Calculated properties

SiO2(101) (α-cristobalite, 4.9 single silanols/nm²), band of the O-H stretch of weakly hydrogen-bonded OH bonded to Si (the lower in wavenumber of 2 such; one mode per cell) at the reacting site before the step O-HfI3* + H2O → O-HfI2(OH)* + HI (earlier: HfI4 binds at O-H and loses I as HI), cell area 1.6 nm²; r²SCAN+rVV10 (remark: not checked against measurements); absolute IR intensity A per cell (E-field perpendicular to the surface) 120 km/mol